Computed values

When a pair made of an Al atom occupying a Hf lattice site and a Si atom occupying a Hf lattice site (AlHf–SiHf) in hafnium zirconate (HfZrO4) in Pc (polar orthorhombic phase, Hf and Zr in alternate (001) planes, charge 0, spin 1/2, about C1 symmetry, nucleus: Zr with 7 O at 2.02 to 2.37 Å, 2.15 Å from the atom with the most spin) is calculated with DD-PBE0 on HSE06 geometries (remark: a lower, rearranged state exists), the quadrupolar coupling constant of ⁹¹Zr is 34.6 MHz and the net spin within the atom's Voronoi cell is -0.009 electrons.

When Mg on Zr's site next to a vacancy of O in monoclinic ZrO2 in P21/c (charge -1, spin 1/2, on the O site with 3 Zr at a mean 2.09 Å, about C1 symmetry, nucleus: Zr with 7 O at 2.06 to 2.27 Å, 3.4 Å from the atom with the most spin) is calculated with HSE06 hybrid DFT (remark: not checked against measurements), the quadrupolar coupling constant of ⁹¹Zr is -25.6 MHz and the asymmetry parameter of the electric-field-gradient (EFG) tensor is 0.18.